First-principles data

formula  symmetry  case  theory  result
orthorhombic PtIrGe2  Pmc21  biaxial ε∥ = +1.6%, (001) plane  DFT-LDA  DOS near EF (about ±0.2 eV) 0.170 states/eV per atom
MgMo4Al  C2/m  +1.2% biaxial strain in the (001) plane  DFT (PBEsol)  DOS near EF (about ±0.2 eV) 0.766 states/eV per atom; E_strained − E_unstrained 3.110 meV per atom; average in-plane stress (tensile positive) 2.811 GPa
TiSSe  -  two-dimensional (2D) nanosheet, in the MoSSe lattice  DFT-LDA  DOS near EF (about ±0.2 eV) 0.382 states/eV per atom
rock-salt NbC  Fm-3m  -0.8% biaxial strain in the (001) plane  DFT (PBEsol)  DOS near EF (about ±0.2 eV) 0.354 states/eV per atom; average electron speed at the Fermi level 8.284 10⁵ m/s; E_strained − E_unstrained 3.921 meV per atom; average in-plane stress (tensile positive) -6.701 GPa
PdPtS2  R3m  -  DFT (PBEsol)  DOS near EF (about ±0.2 eV) 0.552 states/eV per atom; average electron speed at the Fermi level 5.759 10⁵ m/s
Nb2Mo2S5Se3  -  two-dimensional (2D) nanosheet  PW91  DOS near EF (about ±0.2 eV) 0.556 states/eV per atom
ZrW2  Fd-3m  -3.6% biaxial strain in the (001) plane, other dimensions held  PW91+SOC  DOS near EF (about ±0.2 eV) 0.511 states/eV per atom
tetragonal In2FeF4  I4/mmm  -  DFT (PBEsol)  DOS near EF (about ±0.2 eV) 0.716 states/eV per atom; spin polarization around the Fermi energy -98.63 %; highest spin magnetic moment among all atomic sites 3.637 μ_B